First-principles data

Calculations on the (100) face of ZrNi2Cu (No. 139) (thickness t = 7.6 Å) with PBEsol yield a DOS within ~0.2 eV of E_F of 0.860 states/eV per atom. With LDA, we obtain for the (100) surface of SrRuAgP (P4/nmm) (4.0 Å film) a DOS within ~0.2 eV of E_F of 0.558 states/eV per atom.